{"formula": "Ni3Cu3Ga2", "sg": "Pmmm", "xc": "optB86b-vdW", "remark": "doubtful: it includes the strain energy of another functional's geometry", "E_f [eV per atom]": -0.2}
{"formula": "Au6Ga", "sg": "R-3", "xc": "HSE06", "E_f [eV per atom]": 0.0}
{"formula": "MnFeCoNi9", "sg": "P4mm", "xc": "r2SCAN", "remark": "doubtful: it includes the strain energy of another functional's geometry", "E_f [eV per atom]": -0.1}
{"formula": "cubic lead scandium tantalate", "xc": "r2SCAN", "E_f [eV per atom]": -2.6}
{"formula": "Na2ZnMnCl6", "sg": "R3", "xc": "r2SCAN", "remark": "doubtful: it includes the strain energy of another functional's geometry", "E_f [eV per atom]": -1.7}
{"formula": "InSbSTe2", "sg": "Cm", "xc": "PET-MAD-S 1.6 (machine-learned potential)", "E_f [eV per atom]": 0.0}
{"formula": "Ba2SrCl6", "sg": "P-62m", "xc": "r²SCAN+D3(BJ)", "E_f [eV per atom]": -3.0}
{"formula": "WCoNi6", "sg": "P4/mmm", "xc": "PET-OMat-S (machine-learned potential)", "E_f [eV per atom]": 0.0}
{"formula": "CuAg5Sn2", "sg": "Pm", "xc": "PBEsol", "E_f [eV per atom]": 0.0}
{"formula": "strontium hafnium sulfide", "sg": "R-3", "xc": "PBEsol", "E_f [eV per atom]": -1.8}
{"formula": "VMnGaC", "sg": "P63mc", "xc": "r²SCAN+rVV10", "remark": "doubtful", "E_f [eV per atom]": -0.4}
{"formula": "As4Se3", "sg": "R-3m", "xc": "HSE06+D3(BJ)", "remark": "doubtful: it includes the strain energy of another functional's geometry", "E_f [eV per atom]": 0.0}
{"formula": "TiCoPtAl", "sg": "F-43m", "xc": "r2SCAN", "E_f [eV per atom]": -0.9}
{"formula": "Pb3ZnS2Se2", "sg": "P3m1", "xc": "PBEsol", "E_f [eV per atom]": -0.4}
{"formula": "ReHfSe4", "sg": "Cmmm", "xc": "PBEsol", "E_f [eV per atom]": -0.5}
{"formula": "Ru3Pd3Al5In", "sg": "Cmm2", "xc": "r2SCAN", "E_f [eV per atom]": -0.8}
{"formula": "Ru3Pd3Al5Sn", "sg": "Cmm2", "xc": "PBEsol", "E_f [eV per atom]": -0.7}
{"formula": "Hf3Zr3CoSb2", "sg": "P-62m", "xc": "mBEEF", "remark": "doubtful: it includes the strain energy of another functional's geometry", "E_f [eV per atom]": -0.6}
{"formula": "Mo3Co2NiSi3", "sg": "P3m1", "xc": "LDA", "E_f [eV per atom]": -0.1}
{"formula": "Au2ClF3", "sg": "C2", "xc": "r²SCAN+D3(BJ)", "E_f [eV per atom]": -0.8}
{"formula": "Mg2Zn2Se3Te", "sg": "C2", "xc": "r2SCAN", "E_f [eV per atom]": -1.0}
{"formula": "Ca2PdAu3In2", "sg": "P3m1", "xc": "MACE-MPA-0 (machine-learned potential)", "E_f [eV per atom]": -0.6}
{"formula": "Pb3Zn3S4Te2", "sg": "P3m1", "xc": "AM05", "E_f [eV per atom]": -0.4}
{"formula": "LaMgHfAs3", "sg": "P21/m", "xc": "PBEsol", "E_f [eV per atom]": -1.0}
{"formula": "MgCdSe2", "sg": "R-3m", "xc": "PET-OMAD-S (machine-learned potential)", "E_f [eV per atom]": -0.8}
{"formula": "TaCu3", "sg": "P-6m2", "xc": "PET-OMat-S (machine-learned potential)", "E_f [eV per atom]": 0.2}
{"formula": "hexagonal triuranium octaoxide", "case": "relaxed from orthorhombic Amm2", "xc": "PBEsol", "E_f [eV per atom]": -3.1, "expt.": "U3O8 (orthorhombic, Amm2): formation enthalpy -3574.8 kJ/mol (298 K)"}
{"formula": "YRu", "sg": "P63/mmc", "xc": "PET-OMAD-S (machine-learned potential)", "E_f [eV per atom]": -0.2}
{"formula": "HfTa2S2Se4", "sg": "P3m1", "xc": "LDA", "remark": "doubtful: it includes the strain energy of another functional's geometry", "E_f [eV per atom]": -1.0}
{"formula": "W2AlInO8", "sg": "Cm", "xc": "AM05", "E_f [eV per atom]": -2.2}
{"formula": "Cu4Co3IrTe8", "sg": "R-3m", "xc": "HSE06", "remark": "doubtful: it includes the strain energy of another functional's geometry", "E_f [eV per atom]": -0.1}
{"formula": "Mg2ZnAl", "sg": "P1", "xc": "PBEsol", "E_f [eV per atom]": 0.0}